Within ωB97M-V//ωB97X-D3(BJ), the gas-phase abstraction V(N(CH3)2)4 + H → V(CH3NCH2)(N(CH3)2)3 + H2 (remark: this method missed its lab check on activation energies) is found to have an activation enthalpy at 298 K (from separated reactants, triplet path) of 8.8 kJ/mol.
Within r2SCAN-D4//ωB97X-D3(BJ), the homogeneous gas reaction in which SiBr$_{4}$ and SiCl$_{4}$ swap ligands to yield SiBr$_{3}$Cl and SiBrCl$_{3}$ (remark: not checked against measurements) is found to have an activation enthalpy at 298 K (from separated reactants, singlet path) of 210.1 kJ/mol.
the gas-phase protolysis Al(CH3)2F + HF → Al(CH3)F2 + CH4 was studied in PW6B95-D3(BJ)//ωB97X-D3(BJ) (remark: the same calculation in ωB97M-V missed its lab check on activation energies), where its activation enthalpy at 298 K (from separated reactants, singlet path) equals -24.3 kJ/mol.
the gas-phase protolysis Al(CH3CH(CH3)O)(CH3)2 + N2H4 → Al(CH3CH(CH3)O)(NH2NH)(CH3) + CH4 was studied in PBE0-D3(BJ)//ωB97X-D3(BJ) (remark: the same calculation in ωB97M-V missed its lab check on activation energies), where its activation enthalpy at 298 K (from separated reactants, singlet path) equals 9.1 kJ/mol.
Within PBE0-D3(BJ)//ωB97X-D3(BJ), the gas-phase addition WO2Cl2 + H2S → WO(OH)(SH)Cl2 (remark: not checked against measurements) is found to have an activation enthalpy at 298 K (from separated reactants, singlet path) of 50.6 kJ/mol.
the protolysis reaction ReF$_{6}$(g) + (CH$_{3}$)$_{3}$CNH$_{2}$(g) → Re((CH$_{3}$)$_{3}$CNH)F$_{5}$(g) + HF(g) was studied in r2SCAN-D4//ωB97X-D3(BJ) (remark: the same calculation in ωB97M-V missed its lab check on activation energies; strong spin-orbit coupling is left out), where its activation enthalpy at 298 K (from separated reactants, doublet path) equals 35.8 kJ/mol.
Within CCSD(T)//ωB97X-D3(BJ), the homogeneous gas reaction in which InF$_{3}$ and SiH$_{2}$Cl$_{2}$ swap ligands to yield InHF$_{2}$ and SiHCl$_{2}$F (remark: not checked against measurements; its basis overbinds saddles with such heavy atoms, so the barrier is probably too low) is found to have an activation enthalpy at 298 K (from separated reactants, singlet path) of -10.3 kJ/mol.
TiCl$_{4}$ + HBr → TiBrCl$_{3}$ + HCl (gas-phase protonolysis) was studied in PW6B95-D3(BJ)//ωB97X-D3(BJ) (remark: the same calculation in ωB97M-V missed its lab check on activation energies), where its activation enthalpy at 298 K (from separated reactants, singlet path) equals 50.9 kJ/mol.
Within PW6B95-D3(BJ)//ωB97X-D3(BJ), WCl$_{6}$ + PH$_{3}$ → W(PH$_{2}$)Cl$_{5}$ + HCl (gas-phase protonolysis) (remark: the same calculation in ωB97M-V missed its lab check on activation energies) is found to have an activation enthalpy at 298 K (from separated reactants, singlet path) of 118.3 kJ/mol.
Within PW6B95-D3(BJ)//ωB97X-D3(BJ), the formation of TaCl$_{4}$ and GeH$_{3}$Cl from TaCl$_{5}$ and GeH$_{3}$ via gas-phase abstraction (remark: the same calculation in ωB97M-V missed its lab check on activation energies; strong spin-orbit coupling is left out) is found to have an activation enthalpy at 298 K (from separated reactants, doublet path) of -37.4 kJ/mol.
Within CCSD(T)//ωB97X-D3(BJ), SiF$_{2}$(OH)$_{2}$ + H$_{2}$O → SiF(OH)$_{3}$ + HF (gas-phase protonolysis) (remark: the same calculation in ωB97M-V missed its lab check on activation energies) is found to have an activation enthalpy at 298 K (from separated reactants, singlet path) of 96.2 kJ/mol.
the gas-phase ligand exchange SiH(N(CH3)2)3 + AlCl3 ⟶ SiCl(N(CH3)2)3 + AlHCl2 was studied in ωB97M-V//ωB97X-D3(BJ) (remark: not checked against measurements; the saddle lies below the separated products), where its activation enthalpy at 298 K (from separated reactants, singlet path) equals 17.2 kJ/mol.
O + Si(OCH$_{3}$)$_{4}$ → OH + Si(OCH$_{2}$)(OCH$_{3}$)$_{3}$ (abstraction, gas phase) was studied in PW6B95-D3(BJ)//ωB97X-D3(BJ) (remark: the same calculation in ωB97M-V missed its lab check on activation energies), where its activation enthalpy at 298 K (from separated reactants, triplet path) equals -8.9 kJ/mol.
the gas-phase protolysis Ru(C2H5)Cp(CO)2 + CH3CH2OH → Ru(CH3CH2O)Cp(CO)2 + C2H6 was studied in PW6B95-D3(BJ)//ωB97X-D3(BJ) (remark: the same calculation in ωB97M-V missed its lab check on activation energies), where its activation enthalpy at 298 K (from separated reactants, singlet path) equals 203.4 kJ/mol.
the gas-phase oxygen transfer Rh(EtCp) + N2O → RhO(EtCp) + N2 was studied in r2SCAN-D4//ωB97X-D3(BJ) (remark: the same calculation in ωB97M-V missed its lab check on activation energies; a far lower saddle may exist), where its activation enthalpy at 298 K (from separated reactants, triplet path) equals -80.4 kJ/mol.
Within ωB97M-V//ωB97X-D3(BJ), the gas-phase oxidative addition WCp2 + HBr → WHCp2Br (remark: this method missed its lab check on activation energies; strong spin-orbit coupling is left out) is found to have an activation enthalpy at 298 K (from separated reactants, singlet path) of 24.8 kJ/mol.